Computed values

When a substitutional fluorine impurity at the oxygen site (F$_{\mathrm{O}}$) in fergusonite YNbO$_4$ (site 8f at 0.16 0.29 0.66, in the growth that favours it most) is calculated with r2SCAN with HSE06 band edges (remark: further charges may be stable), the formation energy (E$_F$ = E$_g$/2) is -0.60 eV. When SrIrAlSi2 [I-4m2] is calculated with r²SCAN, the electric field gradient V$_{zz}$ at Ir is -4.98 ×10²¹ V/m² and the η$_Q$(Ir) is 0.00. We ran r2SCAN+SOC on tetragonal VCo$_2$Ga$_3$ [No. 123] and found that its magnetocrystalline anisotropy constant is 0.41 MJ/m³ and its magnetocrystalline energy is 0.065 meV per magnetic atom. We ran r²SCAN on Au-197 Moessbauer spectrometry of trigonal IrAuSn$_2$ [No. 164] and found that its quadrupolar splitting for Au is -3.23 mm/s, its electric field gradient V$_{zz}$ at Au is -30.4 ×10²¹ V/m² and its η$_Q$(Au) is 0.00. When orthorhombic Ti$_5$VNi$_4$ [No. 51] is calculated with r²SCAN, the magnetization is 0.076 T and the spin polarization P at the Fermi energy is 9 %. When CrP2S6 [R3] is calculated with r2SCAN+SOC, the magnetocrystalline anisotropy constant is -0.032 MJ/m³ and the magnetocrystalline energy is -0.037 meV per magnetic atom. We ran r2SCAN with HSE06 band edges on a substitutional aluminum impurity at the tin site (Al$_{\mathrm{Sn}}$) in orthorhombic ordered Sn$_{0.5}$Ge$_{0.5}$O$_2$ [No. 65] (in the growth that favours it most) (remark: further charges may be stable) and found that its formation energy (E$_F$ = E$_g$/2) is 0.98 eV. When orthorhombic MoCoNi$_6$ [No. 38] is calculated with r2SCAN+SOC, the μ$_{orb}$ of Mo (spins ∥ b) is -0.002 μ_B and the Mo orbital magnetic moment (spin quantization axis along c) is 0.002 μ_B. We ran r2SCAN with HSE06 band edges on a substitutional aluminum impurity at the silicon site (Al$_{\mathrm{Si}}$) in orthorhombic Ba$_2$Si [No. 62] (in the growth that favours it most) and found that its energy of formation for net charge +3 with the electron chemical potential at the VBM is 1.36 eV and its energy of formation for net charge +2 with the electron chemical potential at the VBM is 1.42 eV. We ran r2SCAN with HSE06 band edges on antisite molybdenum on the tellurium sublattice (Mo$_{\mathrm{Te}}$) in monoclinic Zn$_2$MoO$_4$(TeO$_3$) [No. 4] (in the growth that favours it most) and found that its energy of formation for net charge +1 with the electron chemical potential at the VBM is -0.47 eV. When tetragonal LaBiV$_2$O$_8$ [No. 119] is calculated with r²SCAN, the root-mean-square displacement of La along one axis at 0 K is 0.033 Å, the root-mean-square displacement of Bi along one axis at 0 K is 0.037 Å, the root-mean-square displacement of V along one axis at 0 K is 0.039 Å and the root-mean-square displacement of O along one axis at 0 K is 0.065 Å. We ran r2SCAN+SOC on cubic MgZrCoPt [No. 216] and found that its Co orbital magnetic moment (spin quantization axis along c) is 0.045 μ_B, its Pt orbital magnetic moment (spin quantization axis along c) is 0.031 μ_B, its Co orbital moment for magnetization along the a axis is 0.050 μ_B and its Pt orbital moment for magnetization along the a axis is 0.010 μ_B.